Simulation summary

When a surface Hf atom (bonded to 4 O and 2 F, and to O of the adsorbate; 1.0 Å below the adsorbate-free surface's top heavy atom) beside intact adsorbed acetylacetone (enol) on fluorinated monoclinic HfO2(001), with 7.6 bridging F per nm² (coverage 0.95 per nm²) is calculated with PBEsol ΔSCF on r2SCAN+rVV10 geometries (remark: its lab check passed, but had no case like this; one of several forms of this termination; the surface is metastable, as it has a lower form; its calibration, in a metal, may not carry over; less sure for a transition metal in a compound), the Hf 4f7/2 binding energy (referenced to the vacuum level of the adsorbate-free surface, calibrated to one measured line) is 22.27 eV.